First-principles data

amorphous In-Ga-Zn oxide (In:Ga:Zn = 3:1:1), O atom (bonded to 3 In; 3.81 Å from the defect) at an O vacancy holding one H (charge +1; as H on metal; the missing O was bonded to 4 In; nearest metals In at 2.1 Å, In at 2.2 Å, In at 2.6 Å, In at 2.6 Å and In at 3.7 Å)
functional: r2SCAN
remark: not checked against measurements; a learned potential made the glass; without the cell's charged background, about 0.2 eV higher per unit of positive charge; with the core hole its sign may differ
initial-state ΔBE(O 1s) vs. the O mean in the defect-free film: 0.04 eV
O 1s binding energy shift in the initial-state approximation, relative to the same atom without the defect: 0.10 eV